{"compound": "Zr4C3O", "space_group": "Cmmm", "system": "on the lattice of Ti4C3O", "method": "r²SCAN", "mean nearest-neighbour (NN) spacing [Å]": 2.146, "⟨d⟩ from the Zr site to its 6 NNs [Å]": 2.156}